First-principles data

According to PBE0-D3(BJ)/SMD//B3LYP-D4 with 12 explicit outer waters, the aqueous equilibrium [Ge(OH)4] + C4H6O6 ⇌ [Ge(C4H4O6)(OH)2(H2O)] + H2O (ligand, in any protonation state: L-tartrate) (remark: not checked against measurements, and ωB97M-V/SMD's mean absolute error on binding constants is 1.8 log units) has a log10 of the equilibrium constant at 25 °C of 3.3.
At the transition-state theory on RPBE with PBEsol's prefactor level, an adsorbed Cu monomer on Ti(0001) stretched biaxially by 1.5% (remark: not checked against measurements; only a scale, as the barrier is under 3 kT) shows a rate per path of hopping in the easiest direction (25 °C) of 6.2e+11 s⁻¹, a rate per path of hopping in the easiest direction (100 °C) of 7.9e+11 s⁻¹, a rate per path of hopping in the easiest direction (250 °C) of 1e+12 s⁻¹ and a rate per path of hopping in the easiest direction (400 °C) of 1.2e+12 s⁻¹.
According to optB88-vdW//rev-vdW-DF2, cyclic CCH2CH2CCHCH2CH2CH adsorbed on the Ir(211) surface (remark: the same calculation in rev-vdW-DF2 missed its lab check) has a formation energy (against CH4(g) and H2(g)) of 5.78 eV.
According to r²SCAN+rVV10, the reaction O-HfCl3* + glycol → O-HfCl2(OCH2CH2OH)* + HCl (co-reactant's ligand exchange; following O-H* + HfCl4 → O-HfCl3* + HCl; the grafted Hf is bonded to one O and one OH of the surface) on α-cristobalite SiO2(101) with single silanols (one OH per surface Si) at 4.9 per nm² (1.63 nm² simulation cell) (remark: this method missed its lab check on barriers; a lower path may exist) has an activation barrier (from the adsorbed state) of 0.81 eV, a transition-state energy (relative to the separated reactants) of -0.79 eV, a reverse barrier (from the adsorbed products) of 0.07 eV and an overall barrier (largest rise from any state to a later one, desorption included) of 1.19 eV.
At the HSE06 on r²SCAN geometries level, an O atom (bonded to 1 Ga and 2 Zn at 1.85 to 1.97 Å) in a-InGaZnO4 (cooling rate 270 K/ps) (defect-free, melt-quenched sample 1) (remark: such values missed their lab check; a learned potential made the glass; the sign means little, as η is near 1) shows a quadrupole coupling C_Q of ¹⁷O of 5.49 MHz.
According to ωB97M-V//ωB97X-D3(BJ), gaseous CH3Br (name: bromomethane) has a Br 4p share of the orbital emptied by vertical ionization of 93 %, a H 1s share of the orbital emptied by vertical ionization of 5 % and a root-mean-square radius of the orbital emptied by vertical ionization of 1.4 Å.
According to r²SCAN + harmonic transition-state theory, O vacancy near the amorphous Al2O3/amorphous InGaZnO4 interface (0.6 Å into the amorphous Al2O3 from interface 1, total charge 0, reaction: the O vacancy + H2 → 2 H on its cations) (remark: one path at one site in one model; may include a change elsewhere in the stack; its electrons have left the vacancy; only H's modes are counted, with one too many at the saddle; no tunnelling; not checked against measurements) has a kinetic isotope effect on the reverse rate, hydrogen over deuterium (at 125 °C) of 1.6 and a kinetic isotope effect on the reverse rate, hydrogen over deuterium (at 400 °C) of 1.2.
At the HISS level, O vacancy near the amorphous ZrO2/amorphous Al2O3 interface (site in the amorphous Al2O3 film, 5.2 Å off interface 2, CN = 3 (Al)) (remark: one site in one model; a lower structure may be missing; the same calculation in HSE06 missed its lab check) shows an effective correlation energy U (charge +1) of -0.45 eV.
According to r2SCAN, a Ga atom (bonded to 4 O; 2.88 Å from the defect) at an O vacancy holding two H (charge 0; as two H on metals; the missing O was bonded to 2 In and 1 Ga; nearest metals Ga at 1.8 Å, In at 2.1 Å, In at 2.4 Å, Ga at 3.4 Å and Zn at 3.5 Å) in amorphous phase of In-Ga-Zn-O with 3:1:2 cation stoichiometry (remark: such values missed their lab check; a learned potential made the glass) has a quadrupole coupling C_Q of ⁷¹Ga of 12.8 MHz and a field-gradient asymmetry η of 0.25.
At the rev-vdW-DF2 level, CH3C(O)2CC(CH)O* → CH3C(O)O* + CHC(C)O* on Ru(10-15) (remark: this method missed its lab check) shows an activation barrier from the adsorbed reactant of 0.73 eV.
At the LAK ΔSCF on r²SCAN geometries level, a Ga atom (neighbours O at 1.81, 1.84 and 1.85 Å; H at 1.63 Å; nearest metal Zn at 2.79 Å; 1.63 Å from the defect) at an O vacancy holding one H (charge +1; as H on metal; the missing O was bonded to 1 In, 1 Ga and 1 Zn; nearest metals Ga at 1.8 Å, In at 2.1 Å, Zn at 2.4 Å, In at 3.2 Å and Zn at 3.3 Å) in amorphous phase of In-Ga-Zn-O with 4:2:3 cation stoichiometry (remark: not checked against measurements; a learned potential made the glass; without the cell's charged background, about 0.2 eV higher per unit of positive charge) shows a core-level Ga 2p binding-energy shift (relative to its element's mean in the defect-free film) of 0.55 eV.
At the rev-vdW-DF2 level, the reaction Al(CH3)2* + MoO2Br2* → Al(CH3)2Br* + MoO2Br* on Mo(321) (remark: this method puts whole depositions too far uphill) shows a reaction energy (each species adsorbed separately) of 0.06 eV.
According to rev-vdW-DF2, *WOI → *WI + *O over W(110) (remark: this method puts whole depositions too far uphill; a pose with a barely broken bond is lower) has a reaction energy (each species adsorbed separately) of 0.26 eV.
According to PBEsol on rescaled r²SCAN geometries, a free-standing 0.58 nm diameter [110] nanowire of MoSi2 in I4/mmm (9 atoms per repeat, as Mo3Si6) (remark: partly reconstructed from the ideal cut) has a density of states at the Fermi level (broadened, with the Fermi level inside its gap) of 0.0273 states/(eV atom).
According to HSE06-D3(BJ)//r²SCAN+rVV10, bis(ethylcyclopentadienyl)ruthenium adsorbed on a full inhibitor layer of butyltrihydroxysilane (bound by Si(nBu)(OH)3 + NH2* → SiC4H11O3* + NH3; 3.4 per nm²) on a-Si3N4 with an areal density of 4.3 per nm² for NH2 and 4.3 per nm² for NH (1.16 nm² periodic slab model) (remark: not checked against measurements; one patch of a glass that a learned potential made; the slab has a lower form) has a molecular adsorption energy (negative if bound) of -0.92 eV.
At the r²SCAN-D4/SMD//B3LYP-D4 with no outer waters and a literature proton hydration energy level, the aqueous deprotonation reaction [CoCl2(H2O)4]⁺ → [CoCl2(OH)(H2O)3] + H⁺ (remark: the same calculation in ωB97M-V/SMD missed its lab check; the method's mean absolute error on like measurements is 4.0 log units; a closed shell was kept, though an open one is lower) shows a pKa at 25 °C of 0.5.